Computed values

optB88-vdW//rev-vdW-DF2 run on Co(tmeda)(CH3)Cl adsorbed on Al/Co-terminated CoAl(110), tmeda: tetramethylethylenediamine (remark: the same calculation in rev-vdW-DF2 missed its lab check; some starts fell apart, so it may be short-lived) finished: formation energy E_f with respect to solid cobalt and gaseous CH4, NH3, HCl and H2 = 4.52 eV